{"compound": "monoclinic CuIn2Al3O8", "space_group": "Cm, #8", "system": "+1.6% biaxial strain in the (001) plane, other dimensions held", "method": "SevenNet-l3i5 (machine-learned potential)", "energy relative to the unstrained cell [meV/atom]": 6.141, "mean in-plane stress, positive in tension [GPa]": 5.253}
{"compound": "monoclinic hafnium dioxide", "system": "at 7.5 GPa", "method": "PBE", "remark": "doubtful", "hole mass (harmonic mean over directions) [m_e]": 3.211}
{"compound": "tetragonal magnesium dibromide", "space_group": "P42/mnm, #136", "method": "r²SCAN", "static dielectric constant": 9.4}
{"compound": "orthorhombic ordered Mo0.75W0.25Se2", "space_group": "Pmm2, #25", "system": "+1.5% biaxial strain in the (010) plane", "method": "GFN1-xTB (tight binding)", "calculated band gap [eV]": 0.90}
{"compound": "Al8P7As", "space_group": "Cm", "method": "GFN1-xTB (tight binding)", "shear modulus (Hill average) [GPa]": 24.42, "Young's modulus (Hill average) [GPa]": 63.25, "Poisson's ratio (Hill average)": 0.295, "Vickers hardness (empirical estimate) [GPa]": 3.688, "longitudinal speed of sound in a polycrystal [km/s]": 6.021, "transverse speed of sound in a polycrystal [km/s]": 3.248}
{"compound": "rhombohedral Ba3CrNiO6", "space_group": "R-3c, #167", "method": "r²SCAN", "magnetic moment [μB/atom]": 0.00}
{"compound": "trigonal ordered In0.25Ga0.75As", "space_group": "P3m1, #156", "method": "PBEsol", "volume [Å³/atom]": 24.1}
{"compound": "monoclinic ordered Si0.5Ge2.5N4", "space_group": "Pm, #6", "system": "-3% biaxial strain in the (010) plane, other dimensions held", "method": "HSE06@PBE", "calculated smallest direct gap [eV]": 4.678}
{"compound": "orthorhombic ordered Sn0.5Ge0.5S2", "space_group": "Cmmm, #65", "method": "PBE", "formation energy [eV/atom]": -0.06}
{"compound": "calcium dichloride", "system": "two-dimensional (2D) nanosheet, +3% uniaxial strain in its plane, at right angles to a shortest lattice vector, other dimensions held", "method": "PBEsol", "calculated band gap [eV]": 5.73}
{"compound": "rhombohedral Li2TaNbO6", "space_group": "R3, #146", "system": "at 4.5 GPa", "method": "PBEsol", "hole mass (harmonic mean over directions) [m_e]": 2.224}
{"compound": "HgZn7SeTe7", "space_group": "Pm", "system": "+2% uniaxial strain along [001]", "method": "PBE", "hole mass (harmonic mean over directions) [m_e]": 0.161, "energy relative to the unstrained cell [meV/atom]": 2.611, "uniaxial stress, positive in tension [GPa]": 1.478}